* monoclinic Sr2HfPtO6 (C2/m), V_Sr^×, 30-atom host supercell: r2SCAN meta-GGA (remark: doubtful: the moment doesn't fit the electron count, so bands are partly filled on this k-mesh) net magnetic moment of the simulation cell (spin only) 1.655 Bohr magnetons, maximum site-projected spin moment 0.249 Bohr magnetons
* tetragonal Cs3CdBr5 (I4/mcm), V_Cs^× (10-fold site), 36-atom host supercell: r2SCAN meta-GGA net magnetic moment of the simulation cell (spin only) 1 Bohr magnetons, maximum site-projected spin moment 0.198 Bohr magnetons
* orthorhombic SnSiO4 (Cmmm), vanadium substitutional on Sn, 1/4 substitution: r2SCAN meta-GGA net magnetic moment of the simulation cell (spin only) 1 Bohr magnetons, maximum site-projected spin moment 0.886 Bohr magnetons
* Cs2Sr2PAs (P4mm), Si substituting for As, 25% Si: DFT (PBEsol) net magnetic moment of the simulation cell (spin only) 1 Bohr magnetons
* tetragonal magnesium orthogermanate (I41/amd), Ni_Mg, 1/8 substitution: MS-B86bl net magnetic moment of the simulation cell (spin only) 2 Bohr magnetons, maximum site-projected spin moment 1.633 Bohr magnetons, median ħω of optical transitions 11.09 eV
* tetragonal Sc2VPt9 (P4/mmm), Vac_Pt^× (site 2 of 4), 24-atom host supercell: r2SCAN meta-GGA (remark: doubtful) net magnetic moment of the simulation cell (spin only) 1.892 Bohr magnetons, maximum site-projected spin moment 1.349 Bohr magnetons
* tetragonal In2Al2PAs3 (P-4m2), Ge_P, 1/4 substitution: HSE06 hybrid DFT (remark: doubtful) net magnetic moment of the simulation cell (spin only) 1 Bohr magnetons
* keatite (silicon dioxide), Fe_Si (site 1 of 2), 1/12 substitution: PBEsol+U net magnetic moment of the simulation cell (spin only) 3.999 Bohr magnetons, maximum site-projected spin moment 3.636 Bohr magnetons
* h-lithium manganese borate, Zn_Li, 1/6 substitution: r²SCAN+rVV10 (remark: not the ground state; doubtful: the moment doesn't fit the electron count, so bands are partly filled on this k-mesh) net magnetic moment of the simulation cell (spin only) 30.28 Bohr magnetons, maximum site-projected spin moment 4.327 Bohr magnetons
* monoclinic ferric titanate (C2/c), Mn_Fe, 1/8 substitution: r2SCAN meta-GGA net magnetic moment of the simulation cell (spin only) 1 Bohr magnetons, maximum site-projected spin moment 3.854 Bohr magnetons
* M-yttrium tantalate (C2/c), Fe_Ta, 1/4 substitution: MS2 net magnetic moment of the simulation cell (spin only) 3 Bohr magnetons, maximum site-projected spin moment 2.066 Bohr magnetons
* rhombohedral SnGe14Si (R3m), V_Ge^× (site 4 of 14), 48-atom host supercell: DFT (PBEsol) (remark: doubtful: the moment doesn't fit the electron count, so bands are partly filled on this k-mesh) net magnetic moment of the simulation cell (spin only) 0.628 Bohr magnetons, maximum site-projected spin moment 0.056 Bohr magnetons